monoclinic Cu3InRh2O6 (C2/m, #12) | WC (remark: doubtful) | harmonic mean of the directional hole effective masses: 2.144 m₀